Compound; Case; Functional; Remark; Reaction energy per molecule (from the uncoated surface and the gas, negative if favourable) [eV]
clean wz-ZnO(10-10) surface; ordered monolayer of the carboxylic acid C12H25NO2 (R-COOH → RCOO* + H*, R = 11-aminoundecyl, H* on a surface anion), packing density 3.98 molecules/nm², 2 per supercell; BEEF-vdW on rev-vdW-DF2 geometries; not checked against measurements; -2.42